Computed values

ordered Sn0.125Ge0.625Si0.25 (R3m, no. 160) was studied in WC, where its density of states within about 0.2 eV of the Fermi level equals 0.027 states/eV per atom.
Within PBEsol+SOC, PuCl3 (P63/m, no. 176) (ε_biax = +4.5% in the (0001) plane, all other strains zero) (remark: doubtful) is found to have a density of states within about 0.2 eV of the Fermi level of 2.073 states/eV per atom.
NbMoPd (P4/nmm) (-2% biaxial strain in the (001) plane) was studied in DFT (LDA), where its density of states within about 0.2 eV of the Fermi level equals 0.668 states/eV per atom.
Within DFT-PBEsol, C11b Cr2Al (I4/mmm) (+1.6% biaxial strain in the (110) plane, other dimensions held) is found to have a density of states within about 0.2 eV of the Fermi level of 0.871 states/eV per atom, a mean Fermi velocity of 2.682 10⁵ m/s, an energy relative to the unstrained cell of 8.802 meV/atom and a mean in-plane stress, positive in tension of 6.927 GPa.
LaHfNi2Ge2 (P-3m1, no. 164) was studied in DFT-PBEsol, where its density of states within about 0.2 eV of the Fermi level equals 0.576 states/eV per atom, its shear modulus (Hill average) equals 65.02 GPa, its Young's modulus (Hill average) equals 165.5 GPa, its elastic constant C11 equals 238.0 GPa, its elastic constant C12 equals 83.19 GPa and its elastic constant C13 equals 75.96 GPa.
Ga3AlN3As (Pm, no. 6) was studied in vdW-DF-cx, where its density of states within about 0.2 eV of the Fermi level equals 0.051 states/eV per atom.
Within r2SCAN-L, TiMo2Pt2Al3 (P4mm, no. 99) is found to have a density of states within about 0.2 eV of the Fermi level of 0.537 states/eV per atom.
CoMn8 (I4/mmm, no. 139) was studied in DFT (r2SCAN) (remark: not the ground state; doubtful), where its density of states within about 0.2 eV of the Fermi level equals 1.469 states/eV per atom, its shear modulus (Hill average) equals 130.6 GPa, its Young's modulus (Hill average) equals 343.3 GPa, its elastic constant C11 equals 523.1 GPa, its elastic constant C12 equals 141.0 GPa and its elastic constant C13 equals 260.2 GPa.